First-principles data

According to r²SCAN, Sr3SeF3 in R-3 has a field gradient Vzz (Sr) of 2.91 ×10²¹ V/m², a field gradient's asymmetry (Sr) of 0.58, a quadrupole coupling size (Sr) of 21.5 MHz, a highest NQR line (Sr) of 3.48 MHz, a field gradient Vzz (Se) of 2.96 ×10²¹ V/m² and a field gradient's asymmetry (Se) of 0.00.
According to r2SCAN+U, FeV5(PO4)6 in P1 has a field gradient Vzz (Fe) of 2.55 ×10²¹ V/m² and a field gradient's asymmetry (Fe) of 0.29.
At the r2SCAN+U+rVV10 level, Fr2MoOCl5 in I4mm shows a field gradient Vzz (O) of -4.94 ×10²¹ V/m², a field gradient's asymmetry (O) of 0.00, a quadrupole coupling size (O) of 3.06 MHz and a highest NQR line (O) of 0.918 MHz.
At the r²SCAN level, strontium calcium copper antimonide (SrCaCu2Sb2) in P-3m1 shows a field gradient Vzz (Sr) of -0.94 ×10²¹ V/m², a field gradient's asymmetry (Sr) of 0.00, a quadrupole coupling size (Sr) of 6.92 MHz, a highest NQR line (Sr) of 1.15 MHz, a field gradient Vzz (Ca) of -0.17 ×10²¹ V/m² and a field gradient's asymmetry (Ca) of 0.00.
According to r²SCAN, Ba2SrIn3 intermetallic in Cmmm has a field gradient Vzz (Sr) of 1.81 ×10²¹ V/m², a field gradient's asymmetry (Sr) of 0.15, a quadrupole coupling size (Sr) of 13.4 MHz and a highest NQR line (Sr) of 2.23 MHz.
At the r²SCAN level, MnPt3 intermetallic in I4/mmm shows a field gradient Vzz (Mn) of 0.11 ×10²¹ V/m², a field gradient's asymmetry (Mn) of 0.00, a quadrupole coupling size (Mn) of 0.917 MHz and a highest NQR line (Mn) of 0.275 MHz.
According to r²SCAN, LaNb2Co9 in R-3m has a field gradient Vzz (La) of 0.58 ×10²¹ V/m², a field gradient's asymmetry (La) of 0.00, a quadrupole coupling size (La) of 2.87 MHz, a highest NQR line (La) of 0.616 MHz, a field gradient Vzz (Nb) of 6.64 ×10²¹ V/m² and a field gradient's asymmetry (Nb) of 0.00.
At the r2SCAN+rVV10 level, In2NbCl4F2 in C2/m shows a field gradient Vzz (F) of 2.38 ×10²¹ V/m² and a field gradient's asymmetry (F) of 0.32.
According to r2SCAN+rVV10, silver indium chloride (Ag6InCl12) in R-3 has a field gradient Vzz (Ag) of -3.79 ×10²¹ V/m², a field gradient's asymmetry (Ag) of 0.61, a field gradient Vzz (In) of 0.33 ×10²¹ V/m², a field gradient's asymmetry (In) of 0.00, a quadrupole coupling size (In) of 6.25 MHz and a highest NQR line (In) of 1.04 MHz.
According to r²SCAN, Ti6GeTe2 in P-62m has a field gradient Vzz (Ge) of -5.73 ×10²¹ V/m², a field gradient's asymmetry (Ge) of 0.00, a quadrupole coupling size (Ge) of 27.2 MHz, a highest NQR line (Ge) of 4.53 MHz, a field gradient Vzz (Te) of -1.20 ×10²¹ V/m² and a field gradient's asymmetry (Te) of 0.00.
According to r2SCAN+U, Sr2FeSnO6 in P4/mmm has a field gradient Vzz (Sn) of 8.27 ×10²¹ V/m² and a field gradient's asymmetry (Sn) of 0.00.
According to r²SCAN, KCuTiSeS2 in P2_1/m has a field gradient Vzz (K) of -1.40 ×10²¹ V/m², a field gradient's asymmetry (K) of 0.44, a quadrupole coupling size (K) of 2.04 MHz, a highest NQR line (K) of 1.06 MHz, a field gradient Vzz (Cu) of 0.84 ×10²¹ V/m² and a field gradient's asymmetry (Cu) of 0.25.
According to r²SCAN, La3Ga2Ge3 in I4cm has a field gradient Vzz (Ga) of 3.83 ×10²¹ V/m², a field gradient's asymmetry (Ga) of 0.32, a quadrupole coupling size (Ga) of 15.8 MHz and a highest NQR line (Ga) of 8.04 MHz.
At the r²SCAN level, RbBeCmF6 in P2_1/m shows a field gradient Vzz (Rb) of 1.53 ×10²¹ V/m², a field gradient's asymmetry (Rb) of 0.44, a quadrupole coupling size (Rb) of 4.95 MHz, a highest NQR line (Rb) of 2.55 MHz, a field gradient Vzz (Be) of -0.059 ×10²¹ V/m² and a field gradient's asymmetry (Be) of 0.90.
According to r²SCAN, YPt2GeSi in P4/nmm has a field gradient Vzz (Y) of 3.90 ×10²¹ V/m², a field gradient's asymmetry (Y) of 0.00, a field gradient Vzz (Ge) of -6.13 ×10²¹ V/m², a field gradient's asymmetry (Ge) of 0.00, a quadrupole coupling size (Ge) of 29.0 MHz and a highest NQR line (Ge) of 4.84 MHz.
According to r²SCAN, Ti6Rh7Al16 intermetallic in Fm-3m has a field gradient Vzz (Ti) of 3.87 ×10²¹ V/m², a field gradient's asymmetry (Ti) of 0.00, a quadrupole coupling size (Ti) of 23.1 MHz and a highest NQR line (Ti) of 4.95 MHz.